monoclinic MgBePN3 (Cm, No. 8) by r2SCAN → crystal density 3.119 g/cc, average nearest-neighbour interatomic distance 1.696 Å, lattice constant a 5.265 Å, unit-cell parameter b 9.112 Å, lattice constant c 4.721 Å, cell angle beta (conventional cell) 91.63 degrees
rhombohedral Ir4NiSi2 (R-3m, No. 166), +1.5% equibiaxial strain in (0001) by r2SCAN → lowest ω_opt(Γ) (< 0 if imaginary) 109.8 cm⁻¹